Computed values

formula	space group	case	theory	remark	defect formation enthalpy ΔH_f [eV]
PbCa6Sr	No. 123	neutral native Ca interstitial (Ca_i), relative to the pure elements, supercell of 32 atoms	PET-OMat-S (machine-learned potential)	-	1.36
ordered GaSe0.625S0.375	No. 8	neutral Se vacancy (V_Se) (site 2 of 5), relative to the pure elements, supercell of 32 atoms	DFT (LDA)	doubtful: it includes the strain energy of another functional's geometry	2.93